formula  system  theory  remark  result
near-interface O vacancy in HfSiO4/Si(001)  7.4 Angstrom into the amorphous HfSiO4 layer from interface 2, the lower Si(001) surface facing HfSiO4, site bonded to 1 Hf + 1 Si  r2SCAN  one site in one model; a metastable level in HSE06; not converged with the cell's size; a lower structure may be missing; the same calculation in HSE06 missed its lab check  (+2/+1) charge transition level above the Si VBM 0.14 eV
interstitial Si near the interface of Si4O5N2 on Si(001)  1.2 Å into the Si from interface 1, bonded to 1 N + 1 O + 1 Si at charge +2, bonded to 1 N + 3 Si at charge 0  r2SCAN  one site in one model; the same calculation in HSE06 missed its lab check  (+2/0) charge transition level above the Si VBM 0.11 eV